[DFT-PBEsol] L12 ScAl3, aluminum-site rhenium (Re_Al) (remark: not checked against measurements): relaxation volume ΔV_rel = -1.3 Å^3, (dE_f/dε_∥)_min over orientations, (001) biaxial strain, tension positive = 0 meV/%, biaxial strain coefficient of the defect formation energy ((001) plane, tensile positive), highest value over all orientations = 35 meV/%, minimum ∂E_form/∂ε over orientations, uniaxial tension along [100] with lateral relaxation = -14 meV/%, dE_f/dε for uniaxial stress ∥ [100] (ε > 0 in tension, max. over orientations) = 14 meV/%
[DFT-PBEsol] B2 AlRu (space group Pm-3m), aluminum-site platinum (Pt_Al) (remark: not checked against measurements): relaxation volume ΔV_rel = 3.2 Å^3, rate of change of formation energy with (001) in-plane biaxial tensile strain = -46 meV/%, strain derivative of the defect formation energy under uniaxial tension along [100] = -16 meV/%
[DFT (r2SCAN)] B4 ZnO, copper–vacancy defect pair (Cu_Zn–v_Zn), global-minimum configuration found for each charge state (remark: not checked against measurements): trace of the relaxation volume tensor for q = -2, EF at the VBM = -0.7 Å^3, relaxation volume in charge state -2 with the Fermi level at the conduction band minimum = -4.0 Å^3, strain derivative of the defect formation energy, dE_f/dε, for biaxial tension in the (001) plane, q = -2, EF at the VBM = 10 meV/%, rate of change of the formation energy with uniaxial-stress tensile strain along [100], q = -2, Fermi energy at the valence band edge, lowest value over orientations = -5 meV/%, formation energy change per unit tensile strain under [100] uniaxial stress, highest value over orientations, q = -2, EF at the valence band maximum = 6 meV/%
[DFT-PBEsol] face-centered cubic Ir, substitutional yttrium (Y_Ir) (remark: this method missed its lab check): relaxation volume ΔV_rel = 7.5 Å^3, rate of change of formation energy with (111) in-plane biaxial tensile strain = -269 meV/%, strain derivative of the defect formation energy under uniaxial tension along [100] = -78 meV/%
[hybrid DFT (HSE06)] ferroelectric orthorhombic HfO2, missing oxygen atom (v_O), global-minimum configuration found for each charge state (remark: not checked against measurements): relaxation volume in charge state 0 = -2.0 Å^3, rate of change of formation energy with (001) in-plane biaxial tensile strain at charge 0 = 13 meV/%, dE_f/dε (uniaxial stress ∥ [100], tensile ε > 0, q = 0) = 7 meV/%
[hybrid DFT (HSE06)] cubic Sc2O3 (space group Ia-3), vacancy of Sc, in its lowest form at each charge (remark: not checked against measurements): trace of the relaxation volume tensor for q = -3, EF at the VBM = 10.5 Å^3, relaxation volume in charge state -3 with the Fermi level at the conduction band minimum = 6.6 Å^3, strain derivative of the defect formation energy, dE_f/dε, for biaxial tension in the (001) plane, q = -3, EF at the VBM = -135 meV/%, rate of change of the formation energy with uniaxial-stress tensile strain along [110], q = -3, Fermi energy at the valence band edge, lowest value over orientations = -85 meV/%, formation energy change per unit tensile strain under [110] uniaxial stress, highest value over orientations, q = -3, EF at the valence band maximum = -18 meV/%
[hybrid DFT (HSE06)] α-quartz SiO2, silicon-site rhenium (Re_Si), global-minimum configuration found for each charge state (remark: not checked against measurements): trace of the relaxation volume tensor for q = +2, EF at the VBM = 0.4 Å^3, relaxation volume in charge state +2 with the Fermi level at the conduction band minimum = 34.1 Å^3
[DFT (r2SCAN)] c-Si, boron at an interstitial site (B_i), global-minimum configuration found for each charge state: trace of the relaxation volume tensor for q = -1, EF at the VBM = 0.7 Å^3, relaxation volume in charge state -1 with the Fermi level at the conduction band minimum = 3.5 Å^3, minimum dE_f/dε over defect orientations for biaxial tensile strain in the (001) plane, q = -1, EF at the VBM = -41 meV/%, largest (most positive) strain derivative of the formation energy among defect orientations, (001) biaxial tension, charge state -1, Fermi level at the valence band maximum = 12 meV/%, rate of change of the formation energy with uniaxial-stress tensile strain along [110], q = -1, Fermi energy at the valence band edge, lowest value over orientations = -111 meV/%, formation energy change per unit tensile strain under [110] uniaxial stress, highest value over orientations, q = -1, EF at the valence band maximum = 73 meV/%
[hybrid DFT (HSE06)] wurtzite AlN, germanium–silicon defect pair (Ge_Al–Si_Al), global-minimum configuration found for each charge state (remark: not checked against measurements): relaxation volume in charge state 0 = 4.9 Å^3, rate of change of formation energy with (001) in-plane biaxial tensile strain at charge 0 = 55 meV/%, strain derivative of the defect formation energy for uniaxial stress along [100] (tensile strain positive), charge state 0, minimum over defect orientations = 14 meV/%, dE_f/dε for uniaxial stress ∥ [100] (ε > 0 in tension, q = 0, max. over orientations) = 31 meV/%
[hybrid DFT (HSE06)] cuprite Cu2O, tin at an interstitial site (Sn_i), at the energy minimum of the migration path (remark: a rival form or path lies close; not checked against measurements): trace of the relaxation volume tensor for q = +2, EF at the VBM = 24.0 Å^3, relaxation volume in charge state +2 with the Fermi level at the conduction band minimum = 31.6 Å^3
[DFT-PBEsol] cubic GaAs, aluminum at an interstitial site (Al_i), at the energy minimum of the migration path (remark: a rival form or path lies close; the same calculation in r2SCAN missed its lab check): trace of the relaxation volume tensor for q = +1, EF at the VBM = 20.1 Å^3, relaxation volume in charge state +1 with the Fermi level at the conduction band minimum = 37.3 Å^3
[DD-r2SCAN] hexagonal GaN, lithium–fluorine defect pair (Li_Ga–F_i), global-minimum configuration found for each charge state (remark: not checked against measurements): trace of the relaxation volume tensor for q = -2, EF at the VBM = 10.3 Å^3, relaxation volume in charge state -2 with the Fermi level at the conduction band minimum = -1.7 Å^3, strain derivative of the defect formation energy, dE_f/dε, for biaxial tension in the (001) plane, q = -2, EF at the VBM = -105 meV/%, rate of change of the formation energy with uniaxial-stress tensile strain along [100], q = -2, Fermi energy at the valence band edge, lowest value over orientations = -49 meV/%, formation energy change per unit tensile strain under [100] uniaxial stress, highest value over orientations, q = -2, EF at the valence band maximum = -29 meV/%